DFT results

monoclinic (P21/c) ZrO2 with Y on 6.25% of the cation sites and V on 6.25% of the cation sites, stress-free, one quasi-random Zr28Y2V2O64 cell by PBEsol (remark: not checked against measurements) → calculated bandgap energy (counting any defect levels) 1.89 eV
polar orthorhombic Pca21 phase of Hf0.5Zr0.5O2 codoped with nitrogen on 3.12% and fluorine on 3.12% of the anion sites, stress-free, one quasi-random Hf16Zr16O60N2F2 cell by PBEsol (remark: not checked against measurements) → calculated bandgap energy (counting any defect levels) 3.79 eV